RPBE on rescaled r²SCAN geometries gives cubic AuAl2 in Fm-3m a bulk density of states at the Fermi level of 0.309 states/(eV atom).